Computed values

Within HSE06, BiNb3O9 (P21/m) is found to have a formation energy of -2.45 eV/atom. Within r2SCAN+U, orthorhombic Mg1 O6 W2 (Pmn2₁) is found to have a formation energy of -2.27 eV/atom. Within r2SCAN, CaNi6Ge4 (P-6m2) is found to have a formation energy of -0.40 eV/atom. triclinic As25 Ga27 N2 (P1) was studied in r2SCAN, where its formation energy equals -0.41 eV/atom. Sr8Hf7ZrN16 (C2/m) was studied in r2SCANh, where its formation energy equals -1.60 eV/atom. Within r2SCAN+rVV10, triclinic Ag8 Hg7 Sb8 Se16 W1 (P1) is found to have a formation energy of -0.04 eV/atom. monoclinic La3 Pt1 Sn3 (C2/m) was studied in r2SCAN, where its formation energy equals -1.00 eV/atom. Li3NiGa (R3m) was studied in r2SCAN, where its formation energy equals -0.19 eV/atom. Within r2SCAN, monoclinic Ga1 Ge24 Pt11 (P2/m) is found to have a formation energy of -0.28 eV/atom. Within r2SCAN+rVV10, monoclinic Ag1 Te2 Y1 (C2/m) is found to have a formation energy of -1.07 eV/atom. Within r2SCAN, monoclinic Sn1 Ta4 (C2/m) is found to have a formation energy of 0.04 eV/atom. monoclinic Ag2 O4 Si1 Zn1 (Pc) was studied in r2SCAN, where its formation energy equals -1.60 eV/atom.